{"compound": "SiCl2 adsorbed on clean Si(100)-(2×2), primitive cell, buckled dimers", "system": "coverage 0.85 per nm², reacted: split into SiCl (on Si) and Cl (on Si), 1 Si-Cl bond opened", "method": "HSE06-D3//r²SCAN+rVV10", "remark": "the same calculation in r2SCAN+rVV10 missed its lab check; other products may be lower", "reactive chemisorption energy, gas-phase reference (negative = exothermic) [eV]": -3.08}
{"compound": "aqueous-phase [In(C6H6O7)(H2O)4]+", "system": "pentagonal bipyramidal, singlet, ligand bound by 1 alcohol OH and 2 carboxyl O, protonated at carboxyl O and coordinated alcohol O; ligand, in any protonation state: citrate", "method": "ωB97M-V/SMD//B3LYP-D4 with 12 explicit outer waters", "total IAO charge of the explicit outer hydration shell [e]": 0.51}
{"compound": "β-Si3N4(0001) with F and NH coverages of 6.0 and 6.0 nm⁻²", "system": "etch step (*N)2(*NH)SiF + HCl(g) → (*N)2SiClF···*NH2 (HCl adding across the Si-N back bond (to *NH)), 1.50 nm² supercell", "method": "HSE06-D3(BJ)//r²SCAN+rVV10 with a ωB97M-V cluster correction", "remark": "r2SCAN+rVV10 missed its lab check on barriers", "activation barrier relative to the adsorbed reactants [eV]": 1.39, "E(TS) − E(separated reactants) [eV]": 1.13, "Ea (reverse) [eV]": 0.27, "effective barrier (largest energy rise from an earlier to a later state along the pathway) [eV]": 1.39}
{"compound": "OsCp2 adsorbed on α-cristobalite SiO2(101) with 4.9 single silanols per nm²", "system": "coverage 0.61 per nm², intact", "method": "HSE06-D3//r²SCAN+rVV10", "remark": "the same calculation in r2SCAN+rVV10 missed its lab check", "adsorbate binding energy Eb (more negative = stronger binding) [eV]": -0.92}
{"compound": "fluorinated monoclinic ZrO2(-111), with 18.0 F per nm²", "system": "reaction Zr(HCOO)3* + F* → Zr vacancy + ZrF(HCOO)3(g) at a top Zr atom (originally bonded to already come out onto the surface, 6.4 Å from its site, and has 6 F), in a rebuilt form of the surface, 1.33 nm² cell", "method": "RPBE//r²SCAN+rVV10", "remark": "not checked against measurements; includes a rearrangement of the surface; the surface has many rebuilt forms, and lower ones may exist; the surface is metastable, as it has a lower form", "desorption energy of the etching product [eV]": 0.00}
{"compound": "wurtzite GaN with Zn on 16.7% of the cation sites and Zr on 16.7% of the cation sites", "system": "(0001) film at 0% biaxial strain, one quasi-random Ga32Zn8Zr8N48 cell", "method": "DFT (PBEsol)", "remark": "the same calculation in r2SCAN+rVV10 missed its lab check", "ε∞ perpendicular to c": 6.71, "extraordinary component of the high-frequency dielectric tensor, E ∥ c": 6.91}
{"compound": "Ga–N bond cleavage in Ga(OH)2(H2O)-NHGa(OH)2(H2O) (a cluster model of GaN) by H3PO4 in aqueous solution", "system": "plus 3 explicit H2O, etchant conc. 1 M, route beginning with attachment of the incoming group to the metal", "method": "ωB97M-V/SMD//B3LYP-D4", "remark": "this method missed its lab check; includes the metal's uptake of water; the metal may hold too few waters; forms with a further bridge, which can be much lower, were left out", "reactant-complex free energy at 25 °C, referenced to the free reactants [kJ/mol]": -23.0, "Gibbs free energy change from the separated reactants to the bond-intact intermediate bearing a new non-water ligand on the metal center at 25 °C [kJ/mol]": -52.5, "ΔG(separated reactants → TS2) for Ga–N bond cleavage with transfer of hydrogen at 25 °C [kJ/mol]": 17.0, "Gibbs free energy change from the separated reactants to the product complex at 25 °C [kJ/mol]": -54.9}
{"compound": "H2 on F-precovered Mo(110) (7.1 F/nm²)", "system": "1.12 nm² surface supercell", "method": "r²SCAN+rVV10//rev-vdW-DF2", "remark": "the same calculation in rev-vdW-DF2 missed its lab check on clean surfaces; the layer rearranges into a higher form than its reference, and a lower one may exist; it may split as it lands", "coverage-induced change in adsorption energy from the clean surface (positive if weaker) [eV]": 0.26}
{"compound": "a-InGaZnO4 (cooling rate 3 K/ps)", "system": "O atom (bonded to 1 In and 2 Ga at 1.83 to 2.11 Å), defect-free, melt-quenched sample 8", "method": "LAK on r²SCAN geometries", "remark": "such values missed their lab check; a learned potential made the glass; the sign means little, as η is near 1", "nuclear quadrupole coupling constant C_Q of ¹⁷O [MHz]": -3.76}
{"compound": "acac* → CH3C(O)CHC(CH2)O* + H* on the Co(0001) surface", "system": "acac: acetylacetonate", "method": "harmonic transition-state theory on optB88-vdW//rev-vdW-DF2", "remark": "the same calculation in rev-vdW-DF2 missed its lab check on barriers", "lg(k_fwd/s⁻¹) at 200 °C": 4.8, "lg(k_fwd/s⁻¹) at 300 °C": 6.3, "lg(k_fwd/s⁻¹) at 400 °C": 7.4, "log10 of the reverse reaction rate per site in s⁻¹ at unit coverages and 300 °C": 5.4}
{"compound": "CoCl2(s)", "space_group": "R-3m", "system": "etch reaction CoCl2(s) + NMe3(g) → CoCl2(NMe3)(g)", "method": "HSE06-D3(BJ)//r²SCAN+rVV10", "remark": "only r2SCAN+rVV10 has a lab check's verdict", "energy of the overall reaction per atom removed [eV]": 1.01}
{"compound": "bare Cu(111)", "system": "reaction RuCp2 → Ru(C5H5)* + C5H5* (RuCp2 = bis(cyclopentadienyl)ruthenium), 0.88 nm² cell, gas at 10 Pa", "method": "transition-state theory on optB88-vdW//r²SCAN+rVV10", "remark": "r2SCAN+rVV10 missed its lab check on sticking probabilities; the saddle may be that of another motion; with estimated vibrations", "log k (base 10, k in s⁻¹) for the surface reaction from the adsorbed state at 250 °C": -12.0}
{"compound": "hydrogenated amorphous carbon (a-C:H) with 36% H (modelled as C96H54)", "system": "one H2O molecule, at one cell's lowest site, centred 2.59 Å from the nearest atom of the undisturbed glass, closest contact H to H 2.25 Å", "method": "r²SCAN on r²SCAN+rVV10 geometries", "remark": "not checked against measurements; the glass is a bond-switching model; for the intact gas, which may also react with the glass", "solution energy (relative to the free gas, negative if bound) [eV]": -0.34}
{"compound": "amorphous gallium-zinc oxide (1:5 Ga:Zn)", "system": "Zn atom (neighbours O at 1.93, 1.99 and 2.01 Å; nearest metal Zn at 2.81 Å; 2.44 Å from the defect) at an O vacancy holding one H (charge 0; as H on metal; the missing O was bonded to 5 Zn; nearest metals Zn at 2.0 Å, Zn at 2.2 Å, Zn at 2.2 Å, Zn at 2.4 Å and Zn at 2.4 Å)", "method": "HSE06 on r²SCAN geometries", "remark": "not checked against measurements; a learned potential made the glass; it may ionize in a larger cell; the isotropic part lacks core polarization; this form is never the stable one in HSE06", "A_iso(⁶⁷Zn) [MHz]": 241, "smallest-magnitude principal component of the zinc-67 hyperfine interaction [MHz]": 230, "intermediate-magnitude principal value of the ⁶⁷Zn hyperfine tensor [MHz]": 233, "principal ⁶⁷Zn hyperfine coupling constant of largest magnitude [MHz]": 259}
{"compound": "C at the coincidence-site interface formed by joining Cu(111) to Ru(0001)", "system": "substituting for Cu on the interface plane, one solute atom per 0.72 nm², matched at 13:12 surface cells, rotated by 16.1°, Ru strained by -2.7% and -2.7%", "method": "r2SCAN meta-GGA", "remark": "not checked against measurements; an idealized interface, with no sites tried inside the Ru; the solute relaxes over 1 Å off that site", "E_seg relative to an interstitial site in bulk Cu (negative if bound) [eV]": -1.22}
{"compound": "Ge–Sn bond cleavage in GeH3-SnH3 (a cluster model of GeSn) by HF in aqueous solution", "system": "3 extra explicit H2O, [etchant] = 1 M, direct route, no adduct", "method": "LC-ωPBE-D3(BJ)/SMD//B3LYP-D4", "remark": "this method missed its lab check", "reactant-complex free energy at 25 °C, referenced to the free reactants [kJ/mol]": 28.9, "Gibbs energy of the first transition state relative to the separated reactants (Ge-F forms, Ge-Sn breaks and 2 H transfers, 25 °C) [kJ/mol]": 152.8, "G_rel of the intermediate after bond scission and attachment of a new group to the center (25 °C, reference: separated reactants) [kJ/mol]": 154.4, "G(TS2, 2 H transfers) − G(separated reactants) at 25 °C [kJ/mol]": 152.6, "Gibbs free energy change from the separated reactants to the product complex at 25 °C [kJ/mol]": 43.7}
{"compound": "reaction Zn(N(CH3)2)(C2H5)* → Zn(C2H5)* + N(CH3)2* on W(110)", "method": "optB88-vdW//rev-vdW-DF2", "remark": "the same calculation in rev-vdW-DF2 missed its lab check; no saddle, as the path falls straight to the products; the top lies below the separated reactants or products", "Ea along the proposed path (from the adsorbed reactant) [eV]": -0.11, "E_max(proposed path) − E(gas-phase reactant) [eV]": -2.94}
{"compound": "gas-phase dissociative electron attachment e⁻ + Hf(vinyl)(OMe)3 → Hf(vinyl)(OMe)2 + OCH3⁻", "method": "PBE0-D3(BJ)//ωB97X-D3(BJ)", "remark": "not checked against measurements", "Eth (thermochemical, 0 K) [eV]": 3.68}
{"compound": "Y/Ta co-doped tetragonal HfO2 (P42/nmc) with 12.5% Y and 12.5% Ta on the cation sites", "system": "relaxed lattice parameters and positions (zero stress), one Hf24Y4Ta4O64 SQS, no configurational averaging", "method": "r²SCAN+rVV10", "remark": "this method missed its lab check; the tetragonal cell is distorted, and is tetragonal only on average; functionals disagree widely", "average low-frequency dielectric constant at constant strain": 41.4, "minimum principal static dielectric constant (clamped, constant strain)": 24.7, "intermediate principal value of the clamped static dielectric tensor": 43.8, "highest principal static k value at fixed strain": 55.8}
{"compound": "amorphous In-Ga-Zn-O (In:Ga:Zn = 5:1:6)", "system": "O atom (bonded to 2 In and 1 Zn; 3.53 Å from the defect) at an O vacancy (charge 0; the missing O was bonded to 2 In and 2 Zn; nearest metals In at 1.6 Å, Zn at 1.8 Å, Zn at 2.1 Å, In at 2.3 Å and Ga at 3.7 Å)", "method": "r2SCAN meta-GGA", "remark": "not checked against measurements; a learned potential made the glass; with the core hole its sign may differ", "initial-state ΔBE(O 1s) vs. the O mean in the defect-free film [eV]": -0.30, "defect-induced initial-state shift in the O 1s binding energy of the same atom [eV]": -0.04}
{"compound": "cubic BAs", "space_group": "F-43m", "system": "N on As's site, neutral, 1e20 defects/cm³", "method": "HSE06 (partly with r²SCAN force constants) + T-matrix and Boltzmann transport", "remark": "the same calculation in r2SCAN missed its lab check", "suppression of the phonon thermal conductivity at 300 K [%]": 86, "increase in inverse thermal conductivity at 300 K [m K/kW]": 3.6}
{"compound": "(211)-oriented MoSi2 surface", "space_group": "I4/mmm", "system": "outer planes as cut: Si/Si/Mo/Si at depths of 0.0/0.5/0.9/1.4 Å, axes: 3.2 × 3.2 × 7.9 Å", "lab value": "MoSi2 (I4/mmm): work function = 4.73 eV", "method": "optB88-vdW//rev-vdW-DF2", "remark": "not checked against measurements", "E_vac − EF [eV]": 5.19}
{"compound": "adsorbed HfI4 on a bare α-Al2O3 (0001) surface", "system": "molecularly adsorbed at 0.73 per nm²", "method": "r²SCAN+rVV10", "remark": "not checked against measurements; at best metastable, as a reacted form is lower in r2SCAN+rVV10", "adsorbate binding energy Eb (more negative = stronger binding) [eV]": -4.04}
{"compound": "gas-phase reaction ZnMe2(py) → ZnMe2 + pyridine", "system": "py: pyridine", "method": "ωB97M-V//PBE0-D3(BJ)", "remark": "not checked against measurements", "bond-breaking enthalpy at 298 K [kJ/mol]": 38.6, "reaction Gibbs free energy at 298 K and 1 bar [kJ/mol]": -6, "reaction Gibbs free energy at 500 K and 1 bar [kJ/mol]": -37, "reaction Gibbs free energy at 700 K and 1 bar [kJ/mol]": -68}